Computed values

With PBEsol, we obtain for In4GaSb3As2 (R3m) a volume per atom of 30.8 Å3/atom.